First-principles data

[SG4] Y3PtAl3Si2 in P-62m: B_0 = 108 GPa
[PBEsol] PdNi2Zn in P4/mmm: B_0 = 190 GPa
[PET-OMat-S (machine-learned potential)] Si3Ge2Sn in I-4m2: B_0 = 65 GPa
[SevenNet-0 (machine-learned potential)] Sc2InF7 in Cmmm: B_0 = 72 GPa